Ba2 Cd1 F2 Se2 (space group P-4m2) | HSE06 | calculated max. energy gap near EF: 2.883 eV | calculated E_LUMO − E_HOMO: 2.883 eV
Cd2Zn2SeTe3 (space group P-4m2), Cl substituting for Te (next to 2 Cd and 2 Zn), 1 in 12 | r2SCAN | calculated max. energy gap near EF: 0.914 eV | calculated E_LUMO − E_HOMO: 0.000 eV